Simulation summary

1. Ba2IrGe (space group Cm): r²SCAN+rVV10 N(E_F) 0.80 per eV per atom
2. AsIn2P (space group P-4m2), Cr on the In site (CrIn): HSE charge-state transition level (0/-) referenced to the VBM 0.75 eV, charge-state transition level (0/-) under the CBM 0.14 eV
3. Ba3Ag3Au (space group C2/m), 197Au Mössbauer spectrum: r²SCAN Mössbauer quadrupole splitting of gold 2.43 mm/s, zz component of the Au electric-field-gradient tensor in its principal axis system 22.8 ×10²¹ V/m², electric field gradient asymmetry η at the gold nucleus 0.18
4. C2H8AuClN4S2 (space group C2/c), 197Au Mössbauer spectrum: r²SCAN+rVV10 Mössbauer quadrupole splitting of gold -6.32 mm/s, zz component of the Au electric-field-gradient tensor in its principal axis system -57.1 ×10²¹ V/m², electric field gradient asymmetry η at the gold nucleus 0.52